We ran DFT (PBEsol) on ullmannite NiSbS(001) (slab thickness = 11.7 Å) and found that its surface energy is 0.64 J/m².

When the (311) surface plane of awaruite (FeNi₃) (slab thickness = 6.3 Å) is calculated with DFT (LDA) (remark: doubtful: it includes the strain energy of another functional's geometry), the surface energy is 3.40 J/m².

We ran HSE12s on Ni₃PtSc₄(112̄0) (#166) (slab thickness = 4.5 Å) (remark: doubtful: it includes the strain energy of another functional's geometry) and found that its surface energy is 1.30 J/m².

We ran DFT (PBEsol) on MoZrSi(001) (#62) (slab thickness = 12.3 Å) and found that its surface energy is 2.62 J/m².

When Zn₃Cu₂Ta(110) (#123) (slab thickness = 6.0 Å) is calculated with DFT (LDA) (remark: doubtful: it includes the strain energy of another functional's geometry), the surface energy is 2.40 J/m².

When Sn₂Au₃Ge₂(001) (#12) (slab thickness = 6.2 Å) is calculated with DFT (r2SCAN), the surface energy is 0.59 J/m².

We ran PET-OMAD-S (machine-learned potential) on Sn₂Rh₂Sr(100) (#129) (slab thickness = 4.5 Å) and found that its surface energy is 0.94 J/m².

When In₂AsSb(110) (#122) (slab thickness = 11.2 Å) is calculated with r2SCAN+SOC (remark: doubtful: it includes the strain energy of another functional's geometry), the surface energy is 0.51 J/m².

When Ni₂PdCo(100) (#119) (slab thickness = 8.9 Å) is calculated with hybrid DFT (HSE06) (remark: doubtful: it includes the strain energy of another functional's geometry), the surface energy is 1.25 J/m².

When BiZr₂Sc(001) (#63) (slab thickness = 4.3 Å) is calculated with PET-OMAD-S (machine-learned potential), the surface energy is 1.24 J/m².

We ran HISS on Mo₂NbTiN₄(112̄0) (#187) (slab thickness = 4.3 Å) (remark: doubtful: it includes the strain energy of another functional's geometry) and found that its surface energy is 2.98 J/m².

When Zn₄Sc₃Si₂(101̄0) (#189) (slab thickness = 11.1 Å) is calculated with DFT (r2SCAN), the surface energy is 1.60 J/m².

We ran DFT (r2SCAN) on AlTaN₂(112̄0) (#156) (slab thickness = 4.7 Å) and found that its surface energy is 1.60 J/m².

We ran SevenNet-0 (machine-learned potential) on CuAgLaGe₂(100) (#119) (slab thickness = 4.3 Å) and found that its surface energy is 0.91 J/m².

When NbTiZr₂N₄(110) (#99) (slab thickness = 6.7 Å) is calculated with DFT (PBEsol), the surface energy is 1.48 J/m².

When Zn₂HgSe₂Te(112̄0) (#156) (slab thickness = 4.2 Å) is calculated with r2SCAN+rVV10, the surface energy is 0.32 J/m².